Calculated properties

* In$_3$Ga$_2$Sb$_5$ (space group Cm, #8), neutral point defect V$_{\mathrm{Sb}}$ (next to 1 Ga and 3 In), 30-atom cell, μ$_i$ = μ$_i$(pure element): r²SCAN defect formation energy 2.62 eV
* Sr$_2$Rh$_3$Zn (space group R$\bar{3}$m, #166), neutral point defect V$_{\mathrm{Rh}}$, 24-atom cell, μ$_i$ = μ$_i$(pure element): GGA-PBEsol defect formation energy 1.11 eV
* Sn$_2$GeSi$_5$ (space group P3m1, #156), neutral point defect Si$_{\mathrm{i}}$, 64-atom cell, μ$_i$ = μ$_i$(pure element): LDA (remark: doubtful: it includes the strain energy of another functional's geometry) defect formation energy 1.88 eV
* FeNi$_6$Zn (space group P4/mmm, #123), neutral point defect V$_{\mathrm{Ni}}$ (next to 2 Fe, 8 Ni and 2 Zn), 32-atom cell, μ$_i$ = μ$_i$(pure element): GGA-PBEsol defect formation energy 1.78 eV
* Ca$_2$LaSe$_3$ (space group P$\bar{3}$m1, #164), neutral point defect La$_{\mathrm{Ca}}$, 24-atom cell, μ$_i$ = μ$_i$(pure element): r²SCAN defect formation energy 0.08 eV
* HfTaNbN3 (space group P3m1), neutral Nb vacancy (site 2 of 2), 48-atom cell, from the pure elements: MACE-MPA-0 (machine-learned potential) defect formation energy 2.12 eV
* HfTa$_3$Nb$_2$N$_6$ (space group P3m1, #156), neutral point defect N$_{\mathrm{i}}$, 48-atom cell, μ$_i$ = μ$_i$(pure element): PET-OMAD-S (machine-learned potential) defect formation energy 3.93 eV
* In$_5$Ga$_3$Se$_5$S$_3$ (space group P3m1, #156), neutral point defect V$_{\mathrm{Ga}}$ (site 1 of 3), 48-atom cell, μ$_i$ = μ$_i$(pure element): rVV10 defect formation energy 2.20 eV
* MgCd$_2$Se$_2$Te (space group P3m1, #156), neutral point defect Se$_{\mathrm{Te}}$, 24-atom cell, μ$_i$ = μ$_i$(pure element): PET-OMAD-S (machine-learned potential) defect formation energy -0.45 eV
* HfTiMoCo (space group F$\bar{4}$3m, #216), neutral point defect V$_{\mathrm{Ti}}$, 32-atom cell, μ$_i$ = μ$_i$(pure element): GGA-PBEsol defect formation energy 4.70 eV
* GaAl4P2As3 (space group I-4m2), neutral As vacancy (site 2 of 2), 50-atom cell, from the pure elements: GGA-PBEsol defect formation energy 3.70 eV
* LaNi$_4$Zn$_2$ (space group I4/mmm, #139), neutral point defect Ni$_{\mathrm{Zn}}$, 28-atom cell, μ$_i$ = μ$_i$(pure element): r²SCAN defect formation energy 0.47 eV